crystal; space group; method; a-axis lattice constant [Å]; cell parameter along the c axis [Å]; crystal density [g/cm3]; average nearest-neighbor distance [Å]
KLi2P; R-3m; PBEsol; 4.281; 16.32; 1.614; 2.639